DFT results

Task: estimate the PBEsol ΔSCF on r2SCAN+rVV10 geometries result for a surface Pt atom (bonded to 9 Pt, and to Hf of the adsorbate; 0.1 Å above the adsorbate-free surface's top heavy atom; one of 2 alike) beside intact adsorbed Hf(NMe2)4 on pristine platinum (111) substrate (coverage 0.94 per nm²) (remark: its lab check passed, but had no case like this).
Answer: Pt 4f7/2 core-level binding energy (CLBE, Fermi-level reference, aligned to one measured peak) 70.96 eV and ΔBE(Pt 4f7/2) vs. the substrate peak -0.11 eV